First-principles data

crystal; space group; system; method; remark; surface energy σ [J/m2]
Ge₅La₈Se; #82; (110) face; r2SCAN meta-GGA; -; 0.88
Co₃FeNi₃; #107; (103) face; r2SCAN meta-GGA; -; 2.55
Li₄P₄Sr₃; #71; (100) face; r2SCAN+rVV10; -; 1.02
AgLiO; #139; (110) face; r2SCAN meta-GGA; -; 0.44
Ni₄O₈Sr; #166; (011̄8) face; r2SCAN meta-GGA; -; 0.84
BiCaCu; #216; (100) face; r2SCAN meta-GGA; -; 0.73
MgHgTe2; I-42d; (101) surface; r2SCAN meta-GGA; -; 0.34
LiFe6Ge6; P6/mmm; (20-21) surface; r2SCAN meta-GGA; -; 1.46
Al₃IrZr₂; #194; (101̄0) face; r2SCAN meta-GGA; -; 1.69
H-LaBO3; P21/m; (11-1) surface; r2SCAN meta-GGA; -; 0.64
NiOZr₃; #63; (011) face, non-spin-polarized; DFT (PBEsol); -; 2.05
AlNaP₃Sr₂; #12; (111) face; r2SCAN meta-GGA; -; 0.72
Ca5Si3F; I4/mcm; (112) surface; r2SCAN meta-GGA; -; 0.75
B₂RuV₂; #65; (151) face; r2SCAN meta-GGA; -; 3.46
I₂SeTl₄; #64; (021) face; r2SCAN+rVV10; perhaps lowered by a distortion; 0.16
Li₈O₆Pt; #148; (0001) face; r2SCAN meta-GGA; -; 0.54